Computed values

According to hybrid DFT (HSE06), the (11-22) surface of HoHSe (P-6m2) (ending in HoHSe over HoHSe, from the bulk band edges) (remark: 4f levels left out) has an ionization potential (IP) of 4.48 eV.
According to DFT (r2SCAN), a (100)-oriented surface of double perovskite Sr2ZnMoO6 (I4/m) (outermost layer O, subsurface O, from the bulk band edges) has an ionization potential (IP) of 6.38 eV.
At the hybrid DFT (HSE06) level, a (100)-oriented surface of monoclinic KCrV2O7 (P2/c) (outermost layer a half-occupied layer of K, subsurface O, from the bulk band edges) shows an ionization potential (IP) of 5.28 eV.
At the hybrid DFT (HSE06) level, a (101)-oriented surface of triclinic Tl3B3S10 (P-1) (outermost layer Tl, subsurface 2 Tl, from the bulk band edges) shows an ionization potential (IP) of 5.45 eV.